Task: estimate the BEEF-vdW on rev-vdW-DF2 geometries result for an ordered monolayer of the thiol C7H8S (R-SH → RS* + ½ H2, R = benzyl) on adsorbate-free W(110) surface (4.72 molecules/nm², 2 per cell) (remark: this kind of calculation missed its lab check; such changes were mostly too negative).
Answer: change in work function on coating -1.49 eV

Task: estimate the rev-vdW-DF2 result for an ordered monolayer of the carboxylic acid C12H22O2 (R-COOH → RCOO* + H*, R = undec-10-enyl, H* on a surface anion) on clean monoclinic HfO₂(1̄11) (2.29 molecules/nm², 1 per cell) (remark: this kind of calculation missed its lab check; such changes were mostly too negative).
Answer: change in work function on coating (the step in the vacuum level, with no band bending) -1.35 eV

Task: estimate the BEEF-vdW on rev-vdW-DF2 geometries result for an ordered monolayer of the sulfonic acid C18H38O3S (R-SO3H → RSO3* + ½ H2, R = octadecyl) on adsorbate-free Cu(100) surface (3.94 molecules/nm², 1 per cell) (remark: this kind of calculation missed its lab check; such changes were mostly too negative).
Answer: change in work function on coating 0.39 eV

Q: What does BEEF-vdW on rev-vdW-DF2 geometries give for an ordered monolayer of the thiol C6H5F9S (R-SH → RS* + H*, R = 1H,1H,2H,2H-perfluorohexyl, H* on a surface anion) on clean alpha-Al₂O₃ (0001) (3.41 molecules/nm², 2 per cell) (remark: this kind of calculation missed its lab check; such changes were mostly too negative)?
A: The change in work function on coating (the step in the vacuum level, with no band bending) is 1.22 eV.

Task: estimate the r2SCAN+rVV10 on rev-vdW-DF2 geometries result for an ordered monolayer of the thiol C12H26S (R-SH → RS* + H*, R = dodecyl, H* on a surface anion) on bare rutile TiO2(110) (5.23 molecules/nm², 2 per cell) (remark: this kind of calculation missed its lab check; sensitive to the slab's thickness; such changes were mostly too negative; not every molecule is bonded to the surface; protons moved, so the layer isn't quite the equation's product).
Answer: change in work function on coating (the step in the vacuum level, with no band bending) -0.83 eV

Q: What does optB88-vdW on rev-vdW-DF2 geometries give for an ordered monolayer of the amine C12H27N (R-NH2 → RNH2*, R = dodecyl) on adsorbate-free Mo(110) surface (4.09 molecules/nm², 2 per cell) (remark: this kind of calculation missed its lab check; such changes were mostly too negative; noisy by about 0.05 eV)?
A: The change in work function on coating is -2.45 eV.